{"formula": "Na₂Pb₂Fe₅O₁₁", "sg": "Pm, no. 6", "xc": "a learned potential, which relaxed it where DFT didn't", "equilibrium volume predicted by a machine-learned interatomic potential [Å^3/atom]": 13.35, "energy of formation from structural optimisation using only a machine-learning force field [eV atom⁻¹]": -1.459, "energy relative to competing phases after MLIP-only relaxation [meV per atom]": 181}
{"formula": "RbPd₃Te₆", "sg": "P-31m, no. 162", "xc": "the learned potential PET-MAD, at its own relaxed structure and not DFT's", "equilibrium volume predicted by a machine-learned interatomic potential [Å^3/atom]": 36.01, "energy of formation from structural optimisation using only a machine-learning force field [eV atom⁻¹]": -0.449, "energy relative to competing phases after MLIP-only relaxation [meV per atom]": 65}
{"formula": "La₂CuNiO₅", "sg": "C2/m, no. 12", "xc": "a learned potential, which relaxed it where DFT didn't", "equilibrium volume predicted by a machine-learned interatomic potential [Å^3/atom]": 12.78, "energy of formation from structural optimisation using only a machine-learning force field [eV atom⁻¹]": -2.498, "energy relative to competing phases after MLIP-only relaxation [meV per atom]": 52}
{"formula": "CuFePO5", "sg": "C2/c", "xc": "a learned potential, which relaxed it where DFT didn't", "equilibrium volume predicted by a machine-learned interatomic potential [Å^3/atom]": 10.63, "energy of formation from structural optimisation using only a machine-learning force field [eV atom⁻¹]": -1.882, "energy relative to competing phases after MLIP-only relaxation [meV per atom]": 15}
{"formula": "CsCu₄Se₄", "sg": "Pm, no. 6", "xc": "the learned potential PET-MAD, at its own relaxed structure and not DFT's", "equilibrium volume predicted by a machine-learned interatomic potential [Å^3/atom]": 25.73, "energy of formation from structural optimisation using only a machine-learning force field [eV atom⁻¹]": -0.435, "energy relative to competing phases after MLIP-only relaxation [meV per atom]": 34}
{"formula": "BeB₂O₄", "sg": "Pc, no. 7", "xc": "a learned potential, which relaxed it where DFT didn't", "equilibrium volume predicted by a machine-learned interatomic potential [Å^3/atom]": 8.18, "energy of formation from structural optimisation using only a machine-learning force field [eV atom⁻¹]": -2.689, "energy relative to competing phases after MLIP-only relaxation [meV per atom]": 142}
{"formula": "KAu₃As₂", "sg": "Cmcm, no. 63", "xc": "the learned potential PET-MAD, at its own relaxed structure and not DFT's", "equilibrium volume predicted by a machine-learned interatomic potential [Å^3/atom]": 29.25, "energy of formation from structural optimisation using only a machine-learning force field [eV atom⁻¹]": -0.219, "energy relative to competing phases after MLIP-only relaxation [meV per atom]": 55}
{"formula": "RbLiHf₂O₅", "sg": "Cm, no. 8", "xc": "a learned potential, which relaxed it where DFT didn't", "equilibrium volume predicted by a machine-learned interatomic potential [Å^3/atom]": 16.54, "energy of formation from structural optimisation using only a machine-learning force field [eV atom⁻¹]": -3.196, "energy relative to competing phases after MLIP-only relaxation [meV per atom]": 79}
{"formula": "LiEuO₂", "sg": "P2₁/c, no. 14", "xc": "a learned potential, which relaxed it where DFT didn't", "equilibrium volume predicted by a machine-learned interatomic potential [Å^3/atom]": 13.62, "energy of formation from structural optimisation using only a machine-learning force field [eV atom⁻¹]": -2.928, "energy relative to competing phases after MLIP-only relaxation [meV per atom]": 33}
{"formula": "MgCl₂O₈", "sg": "P2₁/c, no. 14", "xc": "a learned potential, which relaxed it where DFT didn't", "equilibrium volume predicted by a machine-learned interatomic potential [Å^3/atom]": 12.69, "energy of formation from structural optimisation using only a machine-learning force field [eV atom⁻¹]": -0.567, "energy relative to competing phases after MLIP-only relaxation [meV per atom]": 81}
{"formula": "SrC2O2N2", "sg": "P1", "xc": "a learned potential, which relaxed it where DFT didn't", "equilibrium volume predicted by a machine-learned interatomic potential [Å^3/atom]": 11.99, "energy relative to competing phases after MLIP-only relaxation [meV per atom]": 107}
{"formula": "KYSn", "sg": "Pnma, no. 62", "xc": "a learned potential, which relaxed it where DFT didn't", "equilibrium volume predicted by a machine-learned interatomic potential [Å^3/atom]": 34.51, "energy of formation from structural optimisation using only a machine-learning force field [eV atom⁻¹]": -0.423, "energy relative to competing phases after MLIP-only relaxation [meV per atom]": 166}